C (Fd-3m), Co migration by the interstitial mechanism, path: the lowest for long-range travel, charge 0; HSE; activation barrier for hopping: 0.49 eV